InS (space group C2/m), sheet, 2 layers | PBE+D3(BJ) | m$_{h}$* (harmonic average over directions): 1.275 m₀